Calculated properties

Within TASK, P in the Ge dangling-bond site backed by two Ge and one O, near the interface between GeO2 and Ge(001) (depth in Ge = 0.8 Å, relative to interface 1) (remark: one site in one model; shallow levels aren't counted) is found to have a thermodynamically stable charge state across the entire band gap of Ge of 0.00 e.